First-principles data

| Formula | Space group | Method | θD from elastic constants [K] |
|---|---|---|---|
| RbKBrI | P4/mmm | PBEsol | 133.6 |
| In2Se3S2 | Cm | HSE06 | 201.4 |